Calculated properties

MS0 gives MgZn₂S₂Te(100) (space group #44) (film 10.0 angstroms in thickness) (remark: doubtful: it includes the strain energy of another functional's geometry) a surface energy γ of 0.33 J/m^2. PBEsol gives Li₂TlMnBr₆(100) (space group #2) (film 20.8 angstroms in thickness) a surface energy γ of 0.13 J/m^2. r2SCAN predicts that the V_Cd[0] defect (site 2 of 3) in Mg₃Cd₃Se₄Te₂ (space group #1) (24-atom host supercell) has an average outward displacement of the defect's nearest neighbors of -0.018 Å and a maximum host-atom displacement of 0.150 Å. SevenNet-0 (machine-learned potential) predicts that Ti₃GaAl₂(100) (space group #12) (film 4.2 angstroms in thickness) has a surface energy γ of 1.89 J/m^2. PBEsol predicts that a slab cut parallel to the (112̄0) plane of PdNi (approx. thickness 8 Å, Pt instead of the outermost Pd) has a vacuum work function of 5.18 eV. SevenNet-l3i5 (machine-learned potential) predicts that Cs₂PdH₄ (space group #136) has a bulk elastic modulus of 9 GPa. PBEsol gives the Al_Pt defect (11-fold site) in LaPt₆Ge₃Si (space group #187) (on 1 of 18 sublattice sites) a substitution energy of 0.81 eV. r2SCAN predicts that a neutral Cs vacancy (next to 1 H) in Cs4TeHI (space group I4mm) (35-atom cell, from the pure elements) has a formation energy E_f of 2.69 eV. PBEsol gives FeCu₂Al₄(112̄0) (space group #166) (film 10.2 angstroms in thickness) a magnetic moment of 0.05 μB per atom. HSE06 gives a slab cut parallel to the (001) plane of MoCoGe (ca. 14 Å thick, in the ordered crystal's own setting) a vacuum work function of 4.42 eV. PET-OMat-S (machine-learned potential) gives WMoIrAg (space group #51) (remark: without LO-TO splitting) a highest-frequency Γ mode without LO–TO splitting of 231 1/cm. AM05 predicts that SrLa₂Cu₆(101̄0) (space group #191) (film 6.4 angstroms in thickness) (remark: doubtful: it includes the strain energy of another functional's geometry) has a surface energy γ of 1.39 J/m^2. PBEsol gives the (110) surface of Ba2As (space group Fm-3m) (16.4 Å film) a surface energy γ of 0.48 J/m^2. optPBE-vdW predicts that TaNiGa(112̄0) (space group #187) (film 6.2 angstroms in thickness) has a density of states within about 0.2 eV of the Fermi energy of 0.985 states/eV per atom. PBEsol+SOC gives the Si_As defect in Rb₂SrCaAs₂ (space group #115) (on 1 of 8 sublattice sites) a total magnetization of the cell of 0.997 μ_B and a maximum absolute local orbital moment of 0.005 μ_B. OFR2 gives the Si_Ge defect (9-fold site) in Sc₃Ni₄Ge₄ (space group #71) (on 1 of 12 sublattice sites) (remark: doubtful: it includes the strain energy of another functional's geometry) a substitution energy of -0.04 eV.